Crystal	Case	Method	Remark	Total ionisation cross section σ_ion for 8 eV electrons [Å²]	Total ionisation cross section σ_ion for 10 eV electrons [Å²]	Total ionisation cross section σ_ion for 12 eV electrons [Å²]	Total ionisation cross section σ_ion for 15 eV electrons [Å²]	Total ionisation cross section σ_ion for 20 eV electrons [Å²]	Total ionisation cross section σ_ion for 30 eV electrons [Å²]
gaseous GeH2(NMe2)	name: (dimethylamido)dihydridogermanium	binary-encounter-Bethe (BEB) theory on G0W0 levels//ωB97X-D3(BJ)	not checked against measurements	0.0843	0.508	1.11	2.58	5.58	9.75